Simulation summary

r2SCAN+rVV10 gives the thallium bismuth scandium telluride Tl<sub>3</sub>BiSc<sub>2</sub>Te<sub>6</sub> in #12 an energy above hull of 6 meV/atom, a cohesive energy of 3.58 eV/atom, a density of 7.16 g/cm³ and a formation energy with spin-orbit coupling of -0.772 eV/atom.

r2SCAN predicts that Ti3Al4C6 in R-3m has an interband ε2 (0.5 eV) of 6.9, an interband ε2 (0.75 eV) of 15, an interband ε2 (1 eV) of 13, an interband ε2 (1.25 eV) of 21, an interband ε2 (1.5 eV) of 16 and an interband ε2 (2 eV) of 7.0.

r2SCAN+rVV10 predicts that the Mössbauer signal from 119Sn nuclei in indium tin selenide InSn<sub>2</sub>Se<sub>3</sub> in #139 has an isomer shift against CaSnO3 or SnO2 (Sn) of 3.65 mm/s, a quadrupole splitting (Sn) of -0.06 mm/s, a field gradient Vzz (Sn) of 0.72 ×10²¹ V/m² and a field gradient's asymmetry (Sn) of 0.00.

r2SCAN gives intermetallic Ru<sub>2</sub>AlSn in #123 a permittivity at 633 nm (ε1) of 9.1 and a permittivity at 633 nm (ε2) of 11.